Within r2SCAN+U, triclinic ScAlV2O6 (space group No. 1) is found to have an electron mass (at 21° from [101]) of 6.2 m_e, an electron mass (at 21° from [11−1]) of 8.1 m_e and an electron mass (at 16° from [1−1−1]) of 12 m_e.